Computed values

When Ca₂CuO₂Br₂ (I4/mmm) is calculated with RPBE (remark: doubtful: it includes the strain energy of another functional's geometry), the E_form is -1.75 eV atom⁻¹. When Ag3Zn (C2/m) is calculated with PET-OMat-S (machine-learned potential), the E_form is -0.04 eV atom⁻¹. When ordered In₀.₅Al₀.₂₅Ga₀.₂₅P (Cm) is calculated with SevenNet-l3i5 (machine-learned potential), the E_form is -0.38 eV atom⁻¹. We ran PET-OMat-S (machine-learned potential) on ordered Ga₀.₂₅Sc₀.₂₅Al₀.₅N (Pm) and found that its E_form is -1.23 eV atom⁻¹. When 1T-platinum diselenide (P-3m1) is calculated with r²SCAN (remark: doubtful: it includes the strain energy of another functional's geometry), the E_form is -0.42 eV atom⁻¹. We ran PBE on Si3GeN4O2 (P1) and found that its E_form is -1.35 eV atom⁻¹. We ran PBEsol on In2GaAlAs2N2 (Pm) (remark: doubtful: it includes the strain energy of another functional's geometry) and found that its E_form is -0.19 eV atom⁻¹. Experiment gives K2WCl6 (Fm-3m) a formation enthalpy of -1380 kJ/mol (single crystal, 298 K). We ran PBEsol on potassium hexachlorotungstate(IV) (Fm-3m) and found that its E_form is -1.37 eV atom⁻¹.